1. the 180° domain wall on (11-20) in R3c LiTaO3, the Y wall, at -2% biaxial strain across the polar axis: r²SCAN+rVV10 (remark: not checked against measurements) field that removes the barrier for the whole wall to move at 0 K 5.5 MV/cm